Computed values

## ScGa2Al2N5 (space group R3m), -0.5% biaxial strain in the (0001) plane
HSE06 results
calculated bandgap energy: 3.8 eV

## Al3AsGaN3 (space group Pm), +0.8% uniaxial strain parallel to [100]
r²SCAN+D4 results
density of states N(E) averaged over approximately EF ± 0.2 eV: 0.045 states/eV per atom
E_strain: 0.620 meV atom⁻¹
σ_uniaxial (tensile > 0): 1.990 GPa

## BaCaCdP2 (space group Cmc2_1)
r2SCAN results
softest optical mode frequency at q = 0 (negative if unstable): 63.89 cm⁻¹
average lattice thermal conductivity at 300 K: 2.675 W/m·K
directionally averaged lattice thermal conductivity at 300 K without isotope scattering: 2.697 W/m·K

## RbS2Sc (space group R-3m), with the lattice vectors of RbYS2
PBEsol results
remark: without LO-TO splitting
highest-frequency Γ mode without LO–TO splitting: 282 cm⁻¹

## SbSe3Si (space group R-3)
optB88-vdW results
softest optical mode frequency at q = 0 (negative if unstable): 38.03 cm⁻¹

## SnYZr (space group P4/nmm)
PBEsol results
elastic tensor component C33: 162.8 GPa
elastic tensor component C44: 36.48 GPa
Poisson's ratio (Voigt–Reuss–Hill average): 0.314
polycrystalline longitudinal sound velocity: 4.362 km s⁻¹
transverse acoustic velocity vT in polycrystalline form: 2.271 km s⁻¹
Debye temperature derived from elastic moduli: 257.8 K

## BeTe (space group R-3m)
r²SCAN+D3(BJ) results
mass density: 4.844 g/cm^3
average nearest-neighbor distance: 2.450 Å
lattice constant a: 3.948 Å
mean distance between the beryllium site and the 4 closest atoms: 2.466 Å
measured: BeTe (F-43m): density 5.09 g/cm³

## HgSe2Zn (space group Cmmm)
vdW-DF3-opt2 results
heat of formation: -0.3 eV/atom

## ZnAl2Se4 (space group I-42m), +2% biaxial strain in the (110) plane
PET-MAD-S 1.6+D3(BJ) (machine-learned potential) results
softest optical mode frequency at q = 0 (negative if unstable): 91.42 cm⁻¹

## Sr2MgAlIn2 (space group Cm)
MS-PBEl results
density of states N(E) averaged over approximately EF ± 0.2 eV: 0.407 states/eV per atom

## CaMgZn2Ga (space group I-4m2)
PBEsol results
volume per atom: 20 Å3/atom

## BeSTeZn (space group Pm)
r²SCAN+SOC results
harmonic mean of the directional hole effective masses: 0.334 mₑ
enthalpy of mixing ΔH_mix from the Pmn21 end members BeZnTe2 and BeZnS2: 85.84 meV atom⁻¹

## LaSc3 (space group Cmmm)
LDA results
remark: doubtful
mean Fermi velocity ⟨vF⟩: 2.053 10⁵ m/s

## Cr4NbTa (space group F-43m)
MS-B86bl results
density of states N(E) averaged over approximately EF ± 0.2 eV: 0.990 states/eV per atom

## Lu6SeS12 (space group R-3)
MS1 results
remark: doubtful: it includes the strain energy of another functional's geometry
heat of formation: -1.5 eV/atom

## Cd4Te5Zn (space group Imm2)
r2SCAN results
harmonic mean of the directional hole effective masses: 0.241 mₑ

## AlGa2N4Sc (space group P-42m)
PBEsol results
softest optical mode frequency at q = 0 (negative if unstable): 181.5 cm⁻¹
ε∞ (isotropic average): 6.008
long-wavelength index of refraction (isotropic average): 2.451
Δn (ne − no): -0.022

## CuGe2LaSi (space group I4mm)
PBEsol results
softest optical mode frequency at q = 0 (negative if unstable): 93.60 cm⁻¹
phonon contribution to the basal-plane electrical resistivity at 300 K: 12.71 μΩ-cm
c-axis electron-phonon resistivity at 300 K: 56.26 μΩ-cm
dimensionless electron–phonon coupling λel-ph: 0.462
electron MFP at 300 K: 8.680 nm

## Ta4As5P3 (space group P1)
LDA results
volume per atom: 17 Å3/atom

## La3S6Y (space group P3m1)
PBEsol results
elastic tensor component C13: 54.27 GPa
elastic tensor component C33: 59.75 GPa
elastic tensor component C44: 41.89 GPa
Poisson's ratio (Voigt–Reuss–Hill average): 0.356
polycrystalline longitudinal sound velocity: 4.407 km s⁻¹
transverse acoustic velocity vT in polycrystalline form: 2.081 km s⁻¹

## CaCuO2 (space group P4/mmm)
LDA results
calculated bandgap energy: 0.0 eV
measured: band gap 1.5 eV

## Ba2CaSrTe4 (space group P2/m)
PET-MAD-S 1.6+D3(BJ) (machine-learned potential) results
remark: without LO-TO splitting
highest-frequency Γ mode without LO–TO splitting: 172 cm⁻¹

## HgMg3Se4 (space group P-43m)
PBEsol+D3(BJ) results
B0: 51 GPa

## C6NbSi4Ti (space group Pmm2)
MACE-MPA-0 (machine-learned potential) results
B0: 186 GPa